Computed values

r2SCAN meta-GGA predicts that F occupying the oxygen site in a-InGaZnO₄ cooled from the melt at 270 K/ps (charge +1, as a fluoride ion, with F bonded to Ga at 1.88 Å, Zn at 2.10 Å, In at 2.21 Å) (remark: a learned potential made the glass) has a highest defect-mode frequency in the harmonic, fixed-host approximation of 500 1/cm and a q_Bader of that F of -0.79 e.